Within r2SCAN+D3(BJ), lanthanum bromide [R-3, rhombohedral] (on the lattice of YBr3) is found to have a bulk modulus B of 17 GPa.